Computed values

1. intermetallic Ag₂In₃ (P3̄m1, trigonal): vdW-DF2 D(E) averaged from about 0.2 eV below to about 0.2 eV above E_F 0.497 states/eV per atom